Computed values

[PBE] Co₂PdNi (P6̄m2): net moment = 1.15 μB per atom
[PBE] Ti₂VSe₃Te₃ (P3m1): net moment = 0.12 μB per atom
[r²SCAN] Na2Mn2O3F2 (C2/m): net moment = 0.89 μB per atom
[HSEsol] CrAsSe₄, nanosheet, isotropic in-plane strain of -3% (remark: doubtful: the k-mesh, or the interpolation on it, may be too coarse): net moment = 0.43 μB per atom
[r²SCAN] CoPd₂Pt (P2/m): net moment = 0.75 μB per atom
[TPSS] Sr₂TiRuO₆ (P4/mmm): net moment = 0.12 μB per atom
[PBE] PrCuO2 (R-3m), +2% uniaxial strain along [1-100]: net moment = 0.50 μB per atom
[PBEsol] AgTiV2O6 (Cm): net moment = 0.30 μB per atom
[LDA] MgCd₂Mn₃Te₆ (P4/mmm): net moment = 1.16 μB per atom
[revPBE] Co₃Pt₂Ni₃ (Pm), +4.5% uniaxial deformation along [010]: net moment = 0.99 μB per atom
[PBE+D3(BJ)] NbRe₃S₆Se₂ (P3m1) (remark: doubtful): net moment = 0.01 μB per atom
[PBE+U] Li₂Mn₃GaO₆ (C2): net moment = 0.42 μB per atom
[r²SCAN] Sr₂LuNi₃O₈ (P4/mmm): net moment = 0.17 μB per atom
[r²SCAN] CoAg (R3̄m): net moment = 0.93 μB per atom
[PBE] Sc₁₀FeSnGe₆ (P3̄1m): net moment = 0.09 μB per atom
[PW91] MnP-type iron monophosphide (Pnma), +2.25% shear deformation between [010] and [001]: net moment = 0.00 μB per atom